| Crystal | Case | Method | Remark | (+2/+1) charge transition level above the VBM of monoclinic HfO₂ [eV] |
|---|---|---|---|---|
| V_O–N complex near the m-HfO₂(001)/a-SiO₂ interface | at a depth of 0.6 Å in amorphous SiO₂ from interface 1 | HISS | one site in one model; the defect moves or rebonds away from this site; includes a wider rearrangement of the stack; its depth differs with its charge; the same calculation in HSE06 missed its lab check | 2.34 |